DFT results

## Hg3ZnS4 in No. 121
revM06 results
theoretical Eg (direct): 2.355 eV

## tin sesquioxide in No. 14, under biaxial strain of -2.25% in the (001) plane
HSE06 results
theoretical Eg (direct): 2.320 eV

## CN6O in No. 62, at 8 GPa
HSE06+D3(BJ) results
theoretical Eg (direct): 4.636 eV

## chalcopyrite silver indium telluride, under biaxial strain of -1.6% in the (100) plane
PBEsol results
remark: doubtful: the gap is so narrow that the bands may be crossed or inverted
theoretical Eg (direct): 0.075 eV
experiment: unstrained AgInTe2 (I-42d): smallest direct gap 1.12 eV (300 K, absorption)